{"formula": "orthorhombic perovskite YInO3", "case": "+1.5% shear strain between [001] and [010]", "xc": "SG4", "mean high-frequency relative permittivity": 4.627, "mean long-wavelength refractive index": 2.151}
{"formula": "Hf2PtS4Se2", "sg": "C2/m", "xc": "PET-MAD-S 1.6+D3(BJ) (machine-learned potential)", "bulk elastic modulus [GPa]": 33}